Simulation summary

Within PBEsol (partly with r²SCAN force constants) + T-matrix and Boltzmann transport, the W<sub>Si</sub> defect in β-carborundum (charge +2, no free-carrier scattering, 1e20 defects/cm³) (remark: the same calculation in r2SCAN missed its lab check on dopants that give free carriers; from a small supercell, whose images affect the defect strongly) is found to have a lattice thermal conductivity κ<sub>L</sub> at 300 K in the mass-only approximation for defect scattering of 165 W/m·K.